Relaxed structures from a DFT study of the reaction N2H4 → NHNH2* + H* (dissociative adsorption) on bare Cu(111)

They can include metastable forms and reference structures, such as a clean host or a free molecule. Learned potentials proposed many of the starting structures, and made any amorphous part.

A slab (Cu64H4N2), relaxed in r2SCAN+rVV10 with the first 32 atoms held:
70
Lattice="10.07 0 0 -5.035 8.7209 0 0 0 22.5" pbc="T T F"
Cu 0 1.454 6
Cu 2.518 1.454 6
Cu 5.035 1.454 6
Cu 7.553 1.454 6
Cu -1.259 3.634 6
Cu 1.259 3.634 6
Cu 3.776 3.634 6
Cu 6.294 3.634 6
Cu -2.517 5.814 6
Cu 0 5.814 6
Cu 2.517 5.814 6
Cu 5.035 5.814 6
Cu -3.776 7.994 6
Cu -1.259 7.994 6
Cu 1.259 7.994 6
Cu 3.776 7.994 6
Cu 1.259 0.727 8.056
Cu 3.776 0.727 8.056
Cu 6.294 0.727 8.056
Cu 8.811 0.727 8.056
Cu 0 2.907 8.056
Cu 2.517 2.907 8.056
Cu 5.035 2.907 8.056
Cu 7.552 2.907 8.056
Cu -1.259 5.087 8.056
Cu 1.259 5.087 8.056
Cu 3.776 5.087 8.056
Cu 6.294 5.087 8.056
Cu -2.518 7.267 8.056
Cu 0 7.267 8.056
Cu 2.518 7.267 8.056
Cu 5.035 7.267 8.056
Cu 2.511 0.002 10.096
Cu 5.031 0.003 10.095
Cu 7.543 0.003 10.091
Cu 10.061 0.005 10.1
Cu 1.25 2.184 10.102
Cu 3.769 2.174 10.082
Cu 6.285 2.2 10.127
Cu 8.802 2.183 10.098
Cu -0.008 4.368 10.093
Cu 2.504 4.369 10.082
Cu 5.039 4.371 10.147
Cu 7.532 4.356 10.114
Cu 1.251 6.549 10.091
Cu 3.781 6.537 10.124
Cu 6.27 6.539 10.115
Cu -1.256 6.55 10.076
Cu 5.008 1.44 12.128
Cu 7.552 1.441 12.135
Cu -0.011 1.46 12.144
Cu 2.5 1.451 12.145
Cu -1.247 3.635 12.119
Cu 1.24 3.639 12.146
Cu 3.71 3.602 12.073
Cu -0.008 5.821 12.141
Cu 2.482 5.814 12.117
Cu -2.483 5.851 12.071
Cu -3.78 8.018 12.131
Cu -1.265 8.001 12.14
Cu 1.248 7.998 12.137
Cu 3.756 8.016 12.135
Cu 6.292 3.599 12.233
Cu 5.013 5.857 12.233
N 6.173 4.223 14.293
N 5.134 5.231 14.293
H 4.241 4.747 14.381
H 7.066 4.706 14.385
H 6.073 3.575 15.074
H 5.231 5.878 15.074

A slab (Cu64H4N2), relaxed in r2SCAN+rVV10 with the first 32 atoms held:
70
Lattice="10.07 0 0 -5.035 8.7209 0 0 0 22.5" pbc="T T F"
Cu 0 1.454 6
Cu 2.518 1.454 6
Cu 5.035 1.454 6
Cu 7.553 1.454 6
Cu -1.259 3.634 6
Cu 1.259 3.634 6
Cu 3.776 3.634 6
Cu 6.294 3.634 6
Cu -2.517 5.814 6
Cu 0 5.814 6
Cu 2.517 5.814 6
Cu 5.035 5.814 6
Cu -3.776 7.994 6
Cu -1.259 7.994 6
Cu 1.259 7.994 6
Cu 3.776 7.994 6
Cu 1.259 0.727 8.056
Cu 3.776 0.727 8.056
Cu 6.294 0.727 8.056
Cu 8.811 0.727 8.056
Cu 0 2.907 8.056
Cu 2.517 2.907 8.056
Cu 5.035 2.907 8.056
Cu 7.552 2.907 8.056
Cu -1.259 5.087 8.056
Cu 1.259 5.087 8.056
Cu 3.776 5.087 8.056
Cu 6.294 5.087 8.056
Cu -2.518 7.267 8.056
Cu 0 7.267 8.056
Cu 2.518 7.267 8.056
Cu 5.035 7.267 8.056
Cu 2.511 0.004 10.1
Cu 5.028 0.002 10.091
Cu 7.543 0.002 10.091
Cu 10.062 0.004 10.101
Cu 1.251 2.185 10.1
Cu 3.768 2.185 10.095
Cu 6.286 2.202 10.128
Cu 8.804 2.184 10.094
Cu -0.006 4.368 10.091
Cu 2.509 4.367 10.095
Cu 5.043 4.356 10.133
Cu 7.529 4.356 10.127
Cu -1.262 6.547 10.09
Cu 1.251 6.545 10.099
Cu 3.765 6.545 10.094
Cu 6.285 6.545 10.094
Cu 5.01 1.437 12.114
Cu 7.559 1.437 12.114
Cu -0.007 1.457 12.141
Cu 2.504 1.456 12.14
Cu -1.242 3.636 12.113
Cu 1.248 3.64 12.141
Cu 3.741 3.634 12.121
Cu -2.515 5.845 12.109
Cu -0.01 5.82 12.136
Cu 2.504 5.821 12.134
Cu 5.014 5.844 12.12
Cu -3.785 8.003 12.14
Cu -1.267 7.999 12.143
Cu 1.249 7.999 12.136
Cu 3.765 8.001 12.14
Cu 6.281 3.64 12.282
N 6.346 3.569 14.369
H 6.441 5.554 14.485
H 7.266 3.191 14.594
H 5.653 2.888 14.665
N 6.071 4.801 15.063
H 6.571 4.814 15.947

A slab (Cu64H4N2), relaxed in r2SCAN+rVV10 with the first 32 atoms held:
70
Lattice="10.07 0 0 -5.035 8.7209 0 0 0 22.5" pbc="T T F"
Cu 0 1.454 6
Cu 2.518 1.454 6
Cu 5.035 1.454 6
Cu 7.552 1.454 6
Cu -1.259 3.634 6
Cu 1.259 3.634 6
Cu 3.776 3.634 6
Cu 6.294 3.634 6
Cu -2.518 5.814 6
Cu 0 5.814 6
Cu 2.518 5.814 6
Cu 5.035 5.814 6
Cu -3.776 7.994 6
Cu -1.259 7.994 6
Cu 1.259 7.994 6
Cu 3.776 7.994 6
Cu 1.259 0.727 8.056
Cu 3.776 0.727 8.056
Cu 6.294 0.727 8.056
Cu 8.811 0.727 8.056
Cu 0 2.907 8.056
Cu 2.518 2.907 8.056
Cu 5.035 2.907 8.056
Cu 7.552 2.907 8.056
Cu -1.259 5.087 8.056
Cu 1.259 5.087 8.056
Cu 3.776 5.087 8.056
Cu 6.294 5.087 8.056
Cu -2.518 7.267 8.056
Cu 0 7.267 8.056
Cu 2.518 7.267 8.056
Cu 5.035 7.267 8.056
Cu 2.51 0.005 10.101
Cu 5.027 0.004 10.094
Cu 7.545 0.024 10.132
Cu 10.063 0.004 10.094
Cu 1.252 2.187 10.094
Cu 3.766 2.188 10.093
Cu 6.302 2.176 10.129
Cu 8.788 2.176 10.128
Cu -0.005 4.364 10.094
Cu 2.51 4.365 10.1
Cu 5.025 4.364 10.094
Cu 7.545 4.365 10.096
Cu -1.266 6.545 10.102
Cu 1.252 6.541 10.092
Cu 3.767 6.542 10.092
Cu 6.285 6.545 10.102
Cu 0.015 1.455 12.117
Cu 2.507 1.46 12.143
Cu 4.998 1.455 12.114
Cu 1.25 3.64 12.137
Cu 3.766 3.639 12.138
Cu -1.259 3.662 12.119
Cu 6.274 3.663 12.116
Cu -2.527 5.823 12.141
Cu -0.008 5.818 12.143
Cu 2.509 5.818 12.137
Cu 5.024 5.818 12.143
Cu -3.782 7.998 12.142
Cu -1.271 7.998 12.141
Cu 1.233 7.977 12.112
Cu 3.785 7.977 12.114
Cu 7.545 1.464 12.289
N 7.539 1.474 14.361
H 6.045 0.214 14.718
H 8.486 1.596 14.713
H 7.028 2.284 14.704
H 2.453 8.238 14.702
N 6.992 0.325 15.086

A slab (Cu64H4N2), relaxed in r2SCAN+rVV10 with the first 32 atoms held:
70
Lattice="10.07 0 0 -5.035 8.7209 0 0 0 22.5" pbc="T T F"
Cu 0 1.454 6
Cu 2.518 1.454 6
Cu 5.035 1.454 6
Cu 7.553 1.454 6
Cu -1.259 3.634 6
Cu 1.259 3.634 6
Cu 3.776 3.634 6
Cu 6.294 3.634 6
Cu -2.517 5.814 6
Cu 0 5.814 6
Cu 2.517 5.814 6
Cu 5.035 5.814 6
Cu -3.776 7.994 6
Cu -1.259 7.994 6
Cu 1.259 7.994 6
Cu 3.776 7.994 6
Cu 1.259 0.727 8.056
Cu 3.776 0.727 8.056
Cu 6.294 0.727 8.056
Cu 8.811 0.727 8.056
Cu 0 2.907 8.056
Cu 2.517 2.907 8.056
Cu 5.035 2.907 8.056
Cu 7.552 2.907 8.056
Cu -1.259 5.087 8.056
Cu 1.259 5.087 8.056
Cu 3.776 5.087 8.056
Cu 6.294 5.087 8.056
Cu -2.518 7.267 8.056
Cu 0 7.267 8.056
Cu 2.518 7.267 8.056
Cu 5.035 7.267 8.056
Cu 2.508 0.003 10.092
Cu 5.025 0.019 10.111
Cu 7.545 0.03 10.115
Cu 10.063 0.002 10.095
Cu 1.252 2.187 10.084
Cu 3.781 2.187 10.13
Cu 8.795 2.177 10.106
Cu 5.052 4.349 10.105
Cu -0.003 4.367 10.075
Cu 2.522 4.364 10.091
Cu 7.527 4.354 10.12
Cu -1.263 6.541 10.081
Cu 1.257 6.544 10.08
Cu 3.775 6.537 10.095
Cu 6.279 6.537 10.108
Cu 6.276 2.187 10.164
Cu 0.012 1.456 12.124
Cu 2.467 1.456 12.121
Cu 1.253 3.641 12.122
Cu -1.214 3.671 12.088
Cu 3.74 3.668 12.148
Cu -2.504 5.84 12.121
Cu -0.003 5.821 12.127
Cu 2.489 5.831 12.125
Cu -3.794 7.994 12.134
Cu -1.297 7.965 12.117
Cu 1.251 7.962 12.096
Cu 3.777 7.987 12.121
Cu 4.929 1.38 12.205
Cu 7.603 1.431 12.211
Cu 5.019 5.826 12.173
Cu 6.305 3.692 12.298
H 4.902 4.431 13.133
N 6.806 2.365 13.733
N 5.566 1.727 14.13
H 7.334 2.662 14.549
H 5.744 0.897 14.691
H 4.978 2.37 14.659

A slab (Cu64H4N2), relaxed in r2SCAN+rVV10 with the first 32 atoms held:
70
Lattice="10.07 0 0 -5.035 8.7209 0 0 0 22.5" pbc="T T F"
Cu 0 1.454 6
Cu 2.518 1.454 6
Cu 5.035 1.454 6
Cu 7.553 1.454 6
Cu -1.259 3.634 6
Cu 1.259 3.634 6
Cu 3.776 3.634 6
Cu 6.294 3.634 6
Cu -2.517 5.814 6
Cu 0 5.814 6
Cu 2.517 5.814 6
Cu 5.035 5.814 6
Cu -3.776 7.994 6
Cu -1.259 7.994 6
Cu 1.259 7.994 6
Cu 3.776 7.994 6
Cu 1.259 0.727 8.056
Cu 3.776 0.727 8.056
Cu 6.294 0.727 8.056
Cu 8.811 0.727 8.056
Cu 0 2.907 8.056
Cu 2.517 2.907 8.056
Cu 5.035 2.907 8.056
Cu 7.552 2.907 8.056
Cu -1.259 5.087 8.056
Cu 1.259 5.087 8.056
Cu 3.776 5.087 8.056
Cu 6.294 5.087 8.056
Cu -2.518 7.267 8.056
Cu 0 7.267 8.056
Cu 2.518 7.267 8.056
Cu 5.035 7.267 8.056
Cu 2.518 0.003 10.087
Cu 7.541 0.02 10.101
Cu 10.062 0.007 10.096
Cu 1.253 2.189 10.096
Cu 3.77 2.2 10.106
Cu 6.285 2.197 10.105
Cu 8.807 2.183 10.082
Cu -0.021 4.355 10.107
Cu 2.538 4.353 10.116
Cu 7.524 4.351 10.123
Cu -1.262 6.538 10.083
Cu 1.252 6.54 10.078
Cu 3.781 6.536 10.105
Cu 6.274 6.541 10.112
Cu -0.004 8.718 10.079
Cu 5.045 4.366 10.175
Cu 2.503 1.446 12.125
Cu 5.016 1.387 12.083
Cu 0.01 1.461 12.124
Cu 1.242 3.641 12.124
Cu -2.498 5.848 12.096
Cu -0.009 5.818 12.13
Cu 2.474 5.838 12.095
Cu -3.764 8.041 12.122
Cu -1.265 7.99 12.129
Cu 1.25 7.992 12.128
Cu 3.753 8.038 12.112
Cu 7.557 1.444 12.169
Cu -1.254 3.638 12.174
Cu 3.726 3.604 12.22
Cu 5.03 5.942 12.195
Cu 6.316 3.601 12.308
H 7.672 2.84 13.139
N 4.928 3.879 13.744
N 4.951 5.273 14.137
H 4.933 3.276 14.562
H 4.119 5.522 14.668
H 5.776 5.483 14.696

A slab (Cu64H4N2), relaxed in r2SCAN+rVV10 with the first 32 atoms held:
70
Lattice="10.07 0 0 -5.035 8.7209 0 0 0 22.5" pbc="T T F"
Cu 0 1.454 6
Cu 2.518 1.454 6
Cu 5.035 1.454 6
Cu 7.552 1.454 6
Cu -1.259 3.634 6
Cu 1.259 3.634 6
Cu 3.776 3.634 6
Cu 6.294 3.634 6
Cu -2.518 5.814 6
Cu 0 5.814 6
Cu 2.518 5.814 6
Cu 5.035 5.814 6
Cu -3.776 7.994 6
Cu -1.259 7.994 6
Cu 1.259 7.994 6
Cu 3.776 7.994 6
Cu 1.259 0.727 8.056
Cu 3.776 0.727 8.056
Cu 6.294 0.727 8.056
Cu 8.811 0.727 8.056
Cu 0 2.907 8.056
Cu 2.518 2.907 8.056
Cu 5.035 2.907 8.056
Cu 7.552 2.907 8.056
Cu -1.259 5.087 8.056
Cu 1.259 5.087 8.056
Cu 3.776 5.087 8.056
Cu 6.294 5.087 8.056
Cu -2.518 7.267 8.056
Cu 0 7.267 8.056
Cu 2.518 7.267 8.056
Cu 5.035 7.267 8.056
Cu 2.514 0 10.091
Cu 5.039 0.003 10.082
Cu 7.546 0.022 10.105
Cu 10.057 0.002 10.088
Cu 1.25 2.185 10.097
Cu 3.772 2.18 10.088
Cu 6.288 2.209 10.126
Cu 8.807 2.181 10.074
Cu -0.022 4.357 10.109
Cu 2.51 4.372 10.084
Cu 5.047 4.359 10.134
Cu 7.534 4.375 10.139
Cu -1.276 6.537 10.113
Cu 1.256 6.549 10.08
Cu 3.79 6.528 10.118
Cu 6.288 6.53 10.134
Cu 0.005 1.445 12.124
Cu 4.999 1.432 12.117
Cu 2.5 1.452 12.141
Cu -1.237 3.609 12.146
Cu 1.245 3.633 12.133
Cu 3.706 3.6 12.089
Cu 0.029 5.819 12.119
Cu 2.48 5.817 12.125
Cu -3.789 8.036 12.099
Cu -1.245 8.033 12.117
Cu 1.255 8.001 12.126
Cu 3.759 8.008 12.121
Cu 7.551 1.444 12.173
Cu 4.951 5.838 12.211
Cu -2.426 5.893 12.198
Cu 6.245 3.575 12.298
H 7.659 2.845 13.12
N 5.766 4.912 13.726
N -3.062 5.547 14.117
H 5.242 4.613 14.544
H -2.474 4.903 14.645
H -3.235 6.38 14.676
